Calculated properties

According to r2SCAN+rVV10, the reaction Si-H + H2 → Si-H + H2 of one molecule with one Si-H bond in SiN:H (Si-rich, amorphous, H content 13 at.%, model Si₅₂N₅₆H₁₆) (at one 1.49 Å bond picked for a low transition state, with the attacked Si bonded to 1 H, 2 N and 1 Si, and the leaving H to 1 Si, with the molecule beside it, before it reacts) (remark: the glass is a bond-switching model) has an interatomic distance from the attacked Si center to the leaving-group H of 1.49 angstrom, an interatomic distance from the attacked Si center to the attacking H of the reacting molecule of 3.31 angstrom, an interatomic distance between the reacting molecule's attacking H and the migrating H of 0.75 angstrom and a distance d between the departing hydrogen and the hydrogen being transferred of 2.82 angstrom.
At the r2SCAN+rVV10 level, the reaction Si-H + HCl → Si-Cl + H2 of one molecule with one Si-H bond in silicon (amorphous, hydrogenated, 10 at.% H, cell formula H₁₂Si₁₀₈) (at one 1.5 Å bond picked for a low product, with the attacked Si bonded to 1 H and 3 Si, and the leaving H to 1 Si, with the molecule beside it, before it reacts) (remark: a learned potential made the glass) shows an interatomic distance from the attacked Si center to the leaving-group H of 1.48 angstrom, a Si(attacked)–Cl(molecule) distance of 3.92 angstrom, a distance between the Cl of the molecule and the transferred H of 1.30 angstrom and a distance d between the departing hydrogen and the hydrogen being transferred of 2.41 angstrom.